Calculated properties

amorphous InGaZnO4 (cooled at 270 K/ps), O atom (bonded to 2 In and 1 Zn; 3.44 Å from the defect) at an O vacancy (charge +2; the missing O was bonded to 3 In; nearest metals In at 2.3 Å, In at 2.5 Å, In at 2.7 Å, In at 3.2 Å and Ga at 3.5 Å); LAK on r2SCAN geometries (remark: such values missed their lab check; a learned potential made the glass); ¹⁷O quadrupole coupling constant (C_Q): 4.44 MHz